AcH2 (Fm-3m) | DFT (r2SCAN) | twice the first moment of the Eliashberg function α²F(ω) in r2SCAN 656 meV² | Allen-Dynes logarithmic average frequency ω_ln calculated with the r2SCAN functional 17.1 meV